GGA-PBEsol predicts that Ti₂SiGe (Pmmm) (+1.6% uniaxial strain along [100]) has a longest Ti bond length in the first coordination shell of 2.854 Å and a mean transverse normal strain of -0.737 %. GGA-PBEsol predicts that titanium zirconium germanide (TiZrGe) (Cmcm) (-2.4% biaxial strain in the (001) plane) has a longest Ti bond length in the first coordination shell of 3.322 Å and a strain perpendicular to the (001) plane of 1.718 %.